Computed values

We ran MEAM (force field) on Ni₄Co₂FeMn [Pmm2] (-2% uniaxial strain along [100]) and found that its energy relative to the unstrained cell is 1.965 meV/atom and its uniaxial stress, positive in tension is -2.751 GPa.